Simulation summary

Crystal & Space group & System & Method & Result \\
\hline
NiAl & Pm-3m, cubic & biaxial tension, εxx = εyy, σzz = 0, z ⊥ (100) & r²SCAN & relative volume change at 0.8% biaxial strain 0.6 %; relative volume change at 2% biaxial strain 1.7 %; relative volume change at 4% biaxial strain 3.6 %; relative volume change at 6% biaxial strain 5.9 % \\
Al3Sc & Pm-3m & L12 structure, in shear on (111) along [1-10], other stresses relaxed & r²SCAN & relative volume change at 1.4% shear strain 0.0 %; relative volume change at 3.5% shear strain 0.1 %; relative volume change at 7% shear strain 0.3 %; relative volume change at 10.5% shear strain 0.8 %; relative volume change at 14% shear strain 1.4 %; relative volume change at 17.5% shear strain 2.1 % \\